Simulation summary

With r2SCAN meta-GGA, we obtain for the (112) surface of orthorhombic NiIrSi (space group Pnma) (spin-unpolarized) an electron work function of 5.02 eV.
With r2SCAN meta-GGA, we obtain for the (112) surface of Pd2Ga (space group Pnma) an electron work function of 4.62 eV.
Calculations on the (10-12) surface of Sc4SbS3 (space group P63/mmc) with r2SCAN meta-GGA yield an electron work function of 3.65 eV.
With r2SCAN meta-GGA, we obtain for the (103) surface of tetragonal Nb$_{4}$NiGe (space group I422) (spin-unpolarized) an electron work function of 4.06 eV.
Calculations on the (103) surface of tetragonal Zr$_{2}$Cd (space group I4/mmm) with r2SCAN meta-GGA yield an electron work function of 4.18 eV.
With r2SCAN meta-GGA, we obtain for the (312) surface of monoclinic Fe$_{13}$Ge$_{2}$ (space group C2/m) an electron work function of 4.68 eV.
With r2SCAN meta-GGA, we obtain for the (11-1) surface of monoclinic Dy$_{6}$IrSe$_{5}$ (space group C2/m) an electron work function of 2.85 eV.
Calculations on the (310) surface of tetragonal Sc$_{4}$TiN$_{5}$ (space group I4/m) with r2SCAN meta-GGA yield an electron work function of 2.53 eV.
With r2SCAN meta-GGA, we obtain for the (20-1) surface of monoclinic Ba$_{2}$CaSn$_{2}$N$_{2}$ (space group P2$_{1}$/m) an electron work function of 2.56 eV.
Calculations on the (111) surface of Fe5IrSi2 (space group P-4m2) with r2SCAN meta-GGA yield an electron work function of 4.35 eV.
With r2SCAN meta-GGA, we obtain for the (121) surface of orthorhombic HfVMo (space group Imma) an electron work function of 3.86 eV.
With r2SCAN meta-GGA, we obtain for the (211) surface of FeB-type MnB (space group Pnma) an electron work function of 4.54 eV.
Calculations on the (01-18) surface of Ti3VC4 (space group R-3m) with r2SCAN meta-GGA yield an electron work function of 4.27 eV.
Calculations on the (010) surface of Ti4AgIn (space group Cmmm) with r2SCAN meta-GGA yield an electron work function of 4.26 eV.
With r2SCAN meta-GGA, we obtain for the (001) surface of beta-Ta$_{2}$H an electron work function of 4.38 eV.
Calculations on the (20-21) surface of CrRu3 (space group P63/mmc) with r2SCAN meta-GGA yield an electron work function of 4.69 eV.
With r2SCAN meta-GGA, we obtain for the (101) surface of tetragonal Ti$_{5}$InSb$_{2}$ (space group I4/mcm) an electron work function of 3.97 eV.
With r2SCAN meta-GGA, we obtain for the (103) surface of tetragonal CaMnSb$_{2}$ (space group P4/nmm) an electron work function of 3.68 eV.
With r2SCAN meta-GGA, we obtain for the (021) surface of monoclinic Pd$_{5}$Te$_{6}$ (space group C2/m) an electron work function of 4.71 eV.
Calculations on the (103) surface of tetragonal BaPd$_{2}$Sb$_{2}$ (space group P4/nmm) with r2SCAN meta-GGA yield an electron work function of 3.67 eV.
With r2SCAN meta-GGA, we obtain for the (11-20) surface of hexagonal SrPd$_{4}$Ga$_{6}$ (space group P-6m2) an electron work function of 4.04 eV.
Calculations on the (01-18) surface of Sc4N3 (space group R-3m) with r2SCAN meta-GGA yield an electron work function of 2.50 eV.
With r2SCAN meta-GGA, we obtain for the (100) surface of tetragonal BaZn$_{2}$Sn$_{2}$ (space group P4/nmm) an electron work function of 3.54 eV.
Calculations on the (11-20) surface of hexagonal BaFe$_{2}$Al$_{9}$ (space group P6/mmm) with r2SCAN meta-GGA yield an electron work function of 3.90 eV.